DFT results

According to hybrid DFT (HSE06), the P-vacancy pair (PSi–VSi) in 4H-SiC (No. 186) (4H polytype, charge -1, spin 1, on the hexagonal site of Si and the quasi-cubic site of Si, about Cs symmetry, nucleus: C with 3 Si at 1.82 to 1.83 Å, with the most spin, mean of 2 alike) has an A_iso(¹³C) of 61.4 MHz, a dipolar part of the ¹³C hyperfine interaction, (A∥ − A_iso)/2 of 24.9 MHz, a spin density integrated over the atom's Voronoi cell of 0.573 electrons, a local s-channel spin population (PAW-sphere projection) of 0.027 electrons and a Np↑ − Np↓ in the atom's PAW sphere of 0.286 electrons.